Calculated properties

| Compound | Case | Functional | Remark | Outward translational energy of desorbed WCl (estimated, 11.95 eV recoil) [eV] | Outward translational energy of desorbed WCl (estimated, 12.61 eV recoil) [eV] | Outward translational energy of desorbed WCl (estimated, 15.4 eV recoil) [eV] |
|---|---|---|---|---|---|---|
| initially clean W(110) surface with Cl at a coverage of 1.2 × 10¹⁴ cm⁻² | recoil ejection of WCl from the surface, kick along the outward normal to the group WCl as a whole with ligands that it shared with its neighbours, which has 10 W-W and 2 Cl-W bonds to the surface and whose W lies 1.91 Å below the highest atom, 0.85 nm² cell at 0 K | r²SCAN molecular dynamics | not checked against measurements | 0.05 | 0.67 | 3.59 |